Calculated properties

formula, symmetry, case, theory, remark, result
vacancy-ordered double perovskite Cs2GeCl6, -, -, PBEsol, -, bulk modulus B_0 12 GPa
Cu2Ca, "Imma, No. 74", -, SG4, -, cell volume per atom 17.9 Å³ per atom
GaNi2Pd, "P4/mmm, No. 123", +0.8% (110) biaxial strain, HSEsol, -, calculated band gap 0.00 eV
ordered Mg0.5Hg0.5Te, "Amm2, No. 38", -, MACE-MPA-0 (machine-learned potential), -, enthalpy of formation -0.49 eV per atom
SnTlAgCl5F, "P1, No. 1", -, LAK, doubtful: it includes the strain energy of another functional's geometry, enthalpy of formation -1.42 eV per atom
AuNb7, "P4/mmm, No. 123", at 8 GPa, MACE-MPA-0 (machine-learned potential), -, cell volume per atom 17.4 Å³ per atom
Hf2SnSb3, P-4m2, -, PBEsol, -, elastic stiffness constant C33 201.7 GPa; elastic stiffness constant C44 36.88 GPa; Poisson's ratio (Voigt–Reuss–Hill average) 0.284; v_L (polycrystal) 4.019 km/s; polycrystalline shear wave velocity 2.209 km/s; Debye temperature from elastic constants 257.2 K
ordered Ga0.625Al0.375P, "P3m1, No. 156", -, PBEsol, -, enthalpy of formation -0.46 eV per atom